Simulation summary

We ran transition-state theory on optB88-vdW//r²SCAN+rVV10 (no better than guessing on published processes) on the initial uptake of MoCl5 after the inhibitor trichloro(propyl)silane (100 Pa; a full layer wherever it stays) on bare Mo(110) versus amorphous Si3N4 with 4.3 NH2 and 4.3 NH per nm² (precursor at 10 Pa) (remark: r2SCAN+rVV10 missed its lab check on sticking probabilities; first steps on ideal surfaces, not a film's selectivity; one patch of a glass that a learned potential made; the slab has a lower form; this approach missed its lab check on selectivity; uptake on Mo(110) is rough; uptake on Si3N4 is rough) and found that its log10 of the uptake rate on Mo(110) over that on Si3N4 (400 °C) is 11.7.